First-principles data

compound, symmetry, case, functional, remark, binding energy of the solute–vacancy pair (positive values mean binding) [eV]
V2N, P-31m, "K migration by the vacancy mechanism, on V's site, paired with a vacancy of V", r2SCAN, not checked against measurements, 2.88
iridium(IV) oxide (IrO2), "P42/mnm, tetragonal", "lithium diffusion by exchange with a vacancy, substituting for Ir, as a complex with a vacant Ir site", RPBE on r2SCAN geometries, not checked against measurements; a structure wasn't relaxed in its final electronic state, 0.03